Simulation summary

| crystal | symmetry | case | functional | remark | result |
|---|---|---|---|---|---|
| Mg4RhAu | P4/mmm | - | r2SCAN+SOC | - | DOS near EF (about ±0.2 eV) 0.255 states/eV per atom |
| NbPt3 | P4/mmm | - | HSEsol | - | calculated band-gap energy 0.0 eV |
| Pt7Ag | Fm-3m | - | PBEsol | - | bulk elastic modulus 266 GPa |
| ZnGa4As4S | R3m | - | LDA | - | formation energy per atom -0.4 eV per atom |
| Sc2AlF9 | P-3m1 | -0.8% biaxial strain in the (0001) plane | PET-MAD-S 1.6 (machine-learned potential) | - | atomic volume 15 Å³ per atom |
| Sn4S5Se3 | Pm | - | rVV10 | doubtful | harmonic mean of the directional hole effective masses 0.609 m_0 |
| Ca5SeS3Te | Cm | on the lattice of Sr5SeS3Te | r2SCAN | - | calculated direct band gap 3.060 eV |
| Zr3Sc3Ru2Pd4 | I4/mmm | -1.6% biaxial strain in the (110) plane | r2SCAN | - | DOS near EF (about ±0.4 eV) 0.639 states/eV per atom; strain energy 7.429 meV per atom; average in-plane normal stress (+ tensile, − compressive) -4.213 GPa |
| Ir2RhCu | P4mm | - | PET-OMat-S (machine-learned potential) | without LO-TO splitting | top zone-centre optical mode 232 cm^-1 |
| CuCdGaS3 | Cm | - | r2SCAN | - | shortest Ga–neighbor distance in the first coordination shell 2.247 Å; first-shell Ga bond distance (max.) 2.362 Å |
| Al5P3As2 | R3m | +1.2% biaxial strain in the (0001) plane | PET-OMat-S (machine-learned potential) | - | Tr(κL)/3 at 300 K 42.20 W/m-K; in-plane (⊥ c) lattice thermal conductivity at 300 K 50.43 W/m-K; direction-averaged lattice contribution to the thermal conductivity at 300 K with every element isotopically pure 42.20 W/m-K |
| FeCd2 | Cmcm | - | r2SCAN | - | lowest zone-center optical phonon frequency (negative if imaginary) 33.78 cm^-1 |
| Ca2PdPt | Fm-3m | - | PBEsol | - | DOS near EF (about ±0.2 eV) 0.245 states/eV per atom; intraband plasma frequency ωp (isotropic average) 3.545 eV; ⟨ρλ⟩ (orientational average) 27.05 10⁻¹⁶ Ω m² |
| HfTiCu | I4mm | +1.5% uniaxial strain along [100] | HSE06 | - | atomic volume 17 Å³ per atom |
| Ca2Ag3Au | R-3m | - | PET-OMat-S (machine-learned potential) | without LO-TO splitting | top zone-centre optical mode 190 cm^-1 |
| Zr3Pd4Bi3As | I222 | - | PET-OMAD-S (machine-learned potential) | - | polycrystalline transverse sound velocity 1.880 km s⁻¹; Debye temperature (elastic) 222.0 K |
| ZnSbSe2S | P-1 | - | r2SCAN+D4 | - | electron effective mass m* 0.14 m_0 |
| Al2PAs | Pmc21 | - | GFN1-xTB (tight binding) | - | atomic volume 21 Å³ per atom |
| Pd2AuZn3 | P4/mmm | - | WC | - | DOS near EF (about ±0.2 eV) 0.270 states/eV per atom |
| Al3P2As | P3m1 | at 1 GPa | LDA | - | atomic volume 21 Å³ per atom |
| CrFeCoPb | F-43m | - | PBEsol | - | atomic volume 13 Å³ per atom |
| TaRh2 | Cmcm | - | optPBE-vdW | - | formation energy per atom -0.5 eV per atom |
| In3Al2N3As2 | R3m | at 1.5 GPa | LDA | - | atomic volume 17 Å³ per atom |
| HfZrCr3Mo | R3m | - | PBEsol | - | atomic volume 15 Å³ per atom |